Calculated properties

We ran DFT-r2SCAN on an In atom (bonded to 5 O; 3.51 Å from the defect) at interstitial H (charge -1; as H on metal; nearest metals Ga at 1.6 Å, Ga at 2.1 Å, Zn at 3.3 Å, In at 3.3 Å and Ga at 3.3 Å) in InGaZnO4 (amorphous) (remark: such values missed their lab check, which had only other elements; a learned potential made the glass; usually not the lowest form at this charge) and found that its ¹¹⁵In quadrupolar coupling constant C_Q is 274 MHz and its quadrupole asymmetry parameter η is 0.77.